First-principles data

| compound | symmetry | theory | electron effective mass in a direction tilted 9 degrees from the perpendicular to the ab plane [m₀] | effective electron mass in the b direction [m₀] | conduction-band effective mass at 9° from the a axis [m₀] |
|---|---|---|---|---|---|
| Tl<sub>3</sub>HSe<sub>2</sub>O<sub>8</sub> | No. 8 | DFT (r2SCAN) | 1.1 | 1.4 | 3.3 |